First-principles data

With revTPSS, we obtain for W3Sb7 (Im-3m) (remark: doubtful: it includes the strain energy of another functional's geometry) a ΔEf of 0.11 eV atom⁻¹.